DFT results

According to MACE-MPA-0 (machine-learned potential), tetragonal Ti2Ru3Al (space group P4/mmm, #123) has a mean atomic volume of 14 A^3/atom.
At the r²SCAN level, monoclinic In3BAs2Sb2 (space group Cm, #8) shows a mean atomic volume of 27 A^3/atom.
At the PBEsol level, triclinic Pt4CoNi3Ga4 (space group P-1, #2) shows a mean atomic volume of 13 A^3/atom.
At the HSE06 level, K2Sb2STe2Se (space group P1) shows a mean atomic volume of 37 A^3/atom.